DFT results

wurtzite AlN co-doped with Mg (25% of cation sites) and V (12.5% of cation sites) (fully relaxed, single Al<sub>30</sub>Mg<sub>12</sub>V<sub>6</sub>N<sub>48</sub> SQS) was studied in r²SCAN+rVV10, where its average Bader charge of Mg equals 1.70 e.